CsCeSiSe4 (space group P212121) was studied in HSE06, where its calculated smallest direct gap equals 3.17 eV.
Within r2SCAN, CuInCrS4 (space group Imma) is found to have a site-resolved magnetic moment (Cu) of -0.28 μB and a site-resolved magnetic moment (Cr) of 2.71 μB.
Within r2SCAN, niobium subcarbide (space group Pnnm, #58) is found to have a ρ × λ (worst axis) of 16.8 ×10⁻¹⁶ Ω m².
CaIr2GaP (space group P4/nmm) was studied in r2SCAN, where its number of electrons in occupied 3p states per P atom equals 3.6 and its EF-referenced center of mass of the occupied P 3p partial DOS equals -5.87 eV.